DFT results

Calculations on Ca5VO6 (C2/m, monoclinic) (+1% strain applied along the [010] axis) with r2SCANh (remark: not the ground state) yield a volume of 13 Å³/atom.
Calculations on Zr4P2Se3S (Pm, monoclinic) with r2SCAN+D3(BJ) yield a density of states within about 0.4 eV of the Fermi level of 0.308 states/eV per atom, a highest zone-centre vibration of the computed cell of 382.0 cm⁻¹ and an energy of mixing from Zr2PS2 and Zr2PSe2 in the R-3m structure of 0.855 meV/atom.